Calculated properties

| Crystal | System | Theory | Remark | Result |
|---|---|---|---|---|
| methyl alcohol adsorbed on a bare (110)-oriented GaP substrate | molecular adsorption, coverage 0.80 nm⁻² | r²SCAN+rVV10 | - | adsorbate net charge from Bader analysis 0.01 e; change in vacuum level on adsorption -0.60 eV |
| SiH2I* on Ni/Si-terminated NiSi(111) bearing 0.6 pre-adsorbed 1,4-diisopropyl-1,4-diazabutadiene (iPr-dad) molecules per nm² | 1.54 nm² cell, iPr-dad: 1,4-diisopropyl-1,4-diazabutadiene | rev-vdW-DF2 | - | q_ads (Bader) -0.19 e; ΔWF on adsorption 0.19 eV; highest adsorbate normal-mode frequency (harmonic approximation) 2138 cm^-1 |
| cyclo[CH(SiI)CHCHCHCH] adsorbed on Si/Ti-terminated Ti5Si3(0001) | - | rev-vdW-DF2 | the program warned about an electronic state; some starts fell apart, so it may be short-lived | q_ads (Bader) -1.80 e; Δφ on adsorption at 1.44 nm² per adsorbate -0.20 eV; highest adsorbate normal-mode frequency (harmonic approximation) 3048 cm^-1 |
| ZrCl4 on the As-dimer-terminated GaAs(100)-(2×2) surface with one H on each dimer | molecular adsorption, coverage 0.78 nm⁻² | r²SCAN+rVV10 | - | adsorbate net charge from Bader analysis -0.23 e; change in vacuum level on adsorption 0.73 eV |
| HCOO adsorbed on the Ir(111) surface with 1.2 preadsorbed EtCp ligands per nm² | slab area 1.61 × 10⁻¹⁴ cm² per cell | rev-vdW-DF2 | - | q_ads (Bader) -0.55 e; ΔWF on adsorption -0.13 eV; highest adsorbate normal-mode frequency (harmonic approximation) 2937 cm^-1 |
| CH3C(CH2)N adsorbed on the Al-terminated NiAl(100) surface | - | rev-vdW-DF2 | - | q_ads (Bader) -1.68 e; Δφ on adsorption at 1.0 nm² per adsorbate -0.44 eV; highest adsorbate normal-mode frequency (harmonic approximation) 3028 cm^-1 |
| CH3CH2CH2/RuAl(110) with mixed Al/Ru termination | - | rev-vdW-DF2 | - | q_ads (Bader) -0.35 e; Δφ on adsorption at 1.01 nm² per adsorbate -0.71 eV; highest adsorbate normal-mode frequency (harmonic approximation) 3018 cm^-1 |
| MoH2Cp2 adsorbed on Mo(321) precovered with 6.6 CO per nm² | 1.67 nm² cell | rev-vdW-DF2 | an adsorbate's ring lies on the surface, and has nearly left its metal | q_ads (Bader) -1.04 e; ΔWF on adsorption -0.68 eV; highest adsorbate normal-mode frequency (harmonic approximation) 3167 cm^-1 |
| O-precovered Rh(211) (5.6 O per nm²) with adsorbed CCHCHC | slab area 1.07 × 10⁻¹⁴ cm² per cell | rev-vdW-DF2 | the layer rearranges into a higher form than its reference, and a lower one may exist; the search may have missed a lower arrangement of the layer | q_ads (Bader) -0.62 e; ΔWF on adsorption -0.44 eV; highest adsorbate normal-mode frequency (harmonic approximation) 3064 cm^-1 |
| NO on CH2CHCH2/Ru(0001) at a precoverage of 2.9 CH2CHCH2/nm² | slab area 1.02 × 10⁻¹⁴ cm² per cell | rev-vdW-DF2 | - | q_ads (Bader) -0.78 e; ΔWF on adsorption 0.32 eV; highest adsorbate normal-mode frequency (harmonic approximation) 1319 cm^-1 |
| SiH2Cl* on TaSi2(10-12) (Si-terminated) with 17.7 Ta per nm² pre-adsorbed | slab area 1.53 × 10⁻¹⁴ cm² per cell | rev-vdW-DF2 | an adsorbed state may be short-lived; the layer has a lower arrangement that the search missed | q_ads (Bader) -1.11 e; ΔWF on adsorption 0.35 eV; highest adsorbate normal-mode frequency (harmonic approximation) 1275 cm^-1 |
| CH2CHCH2 adsorbed on Si-terminated MnP-type RhSi(011) (axes b < a < c) precovered with 6.3 Cl per nm² | slab area 1.58 × 10⁻¹⁴ cm² per cell | rev-vdW-DF2 | - | q_ads (Bader) -0.42 e; ΔWF on adsorption -0.32 eV; highest adsorbate normal-mode frequency (harmonic approximation) 3141 cm^-1 |
| SiH3(NiPr2) adsorbed on bare GaN(10-10) | coverage 1.01 per nm², intact | r²SCAN+rVV10 | at best metastable, as a reacted form is lower in r2SCAN+rVV10 | adsorbate net charge from Bader analysis 0.09 e; change in vacuum level on adsorption -1.34 eV |
| SiH3CH3 adsorbed on Si-terminated Mo3Si(110) precovered with 17.7 Si per nm² | 1.35 nm² cell | rev-vdW-DF2 | the search may have missed a lower arrangement of the layer | q_ads (Bader) -0.03 e; ΔWF on adsorption -0.14 eV; highest adsorbate normal-mode frequency (harmonic approximation) 3023 cm^-1 |
| MoCl4 adsorbed on Si-terminated tetragonal MoSi2(112) precovered with 8.1 Cl per nm² | 1.24 nm² cell | rev-vdW-DF2 | the surface itself rearranges; the layer has a lower arrangement that the search missed; may include a further rebuilding of the surface | q_ads (Bader) 0.05 e; ΔWF on adsorption -0.17 eV; highest adsorbate normal-mode frequency (harmonic approximation) 423 cm^-1 |
| SiH2I2 adsorbed on the Br-precovered (6.4 nm⁻²), Si-terminated (112) surface of tetragonal WSi2 | slab area 1.24 × 10⁻¹⁴ cm² per cell | rev-vdW-DF2 | the surface itself rearranges; the layer has a lower arrangement that the search missed | q_ads (Bader) 0.02 e; ΔWF on adsorption 0.10 eV; highest adsorbate normal-mode frequency (harmonic approximation) 2203 cm^-1 |
| WF6 adsorption complex on clean Re(0001) | molecular adsorption, coverage 0.95 nm⁻² | r²SCAN+rVV10 | partly dissociated, with a bond stretched by over 18%; at best metastable, as a reacted form is lower in r2SCAN+rVV10 | adsorbate net charge from Bader analysis -1.30 e; adsorbate-induced work-function shift, Δφ 0.79 eV |
| PH3 on Cl-precovered Cu(100) c(2×2) (0.5 ML Cl, fourfold hollow sites) | molecular adsorption, coverage 0.99 nm⁻² | r²SCAN+rVV10 | - | adsorbate net charge from Bader analysis 0.02 e; adsorbate-induced work-function shift, Δφ -0.18 eV |
| SiH(NMe2)3 adsorbed on Si0.5Ge0.5(100)-(2×1), with one Cl on each dimer atom | coverage 0.82 per nm², intact | r²SCAN+rVV10 | the gap nearly closes, so it's sensitive to the cell and method; one random arrangement of the alloy | adsorbate net charge from Bader analysis 0.03 e; change in vacuum level on adsorption 0.06 eV |
| cyclo[CH(SiI2)CHCHCHCH] adsorbed on Si-terminated Mo5Si3(110) | - | rev-vdW-DF2 | some starts fell apart, so it may be short-lived | q_ads (Bader) -1.38 e; Δφ on adsorption at 1.01 nm² per adsorbate -0.31 eV; highest adsorbate normal-mode frequency (harmonic approximation) 3109 cm^-1 |
| SiH2Cl2 adsorbed on Si-terminated CoSi2(111) precovered with 1.8 PF3 per nm² | 1.12 nm² cell | rev-vdW-DF2 | - | q_ads (Bader) -0.03 e; ΔWF on adsorption -0.19 eV; highest adsorbate normal-mode frequency (harmonic approximation) 2214 cm^-1 |
| Ni(tmeda)(C2H5)Cl adsorbed on Al-terminated Ni2Al3(10-11) | tmeda: tetramethylethylenediamine | rev-vdW-DF2 | a bond is so stretched that an adsorbate may be little more than its pieces; a pose with a barely broken bond is lower; some starts fell apart, so it may be short-lived | q_ads (Bader) -2.55 e; Δφ on adsorption at 1.93 nm² per adsorbate -0.54 eV; highest adsorbate normal-mode frequency (harmonic approximation) 3054 cm^-1 |
| O3 adsorbed on fluorinated anatase TiO2(001) with 4.7 terminal F per nm² | molecular adsorption, coverage 0.78 nm⁻² | r²SCAN+rVV10 | the real surface's reconstruction is left out | adsorbate net charge from Bader analysis -0.01 e; change in vacuum level on adsorption -0.40 eV |
| Hf(NH3)Cp2Cl2 adsorbed on Hf/N-terminated HfN(100) | - | rev-vdW-DF2 | some starts fell apart, so it may be short-lived | q_ads (Bader) -1.28 e; Δφ on adsorption at 1.54 nm² per adsorbate -0.13 eV; highest adsorbate normal-mode frequency (harmonic approximation) 3462 cm^-1 |